Simulation summary

ScBiS2 [C2/c], -1.6% uniaxial strain along [010]
functional: DFT (PBEsol)
frequency of the lowest Γ-point optical mode (negative values denote imaginary frequencies): 35.15 1/cm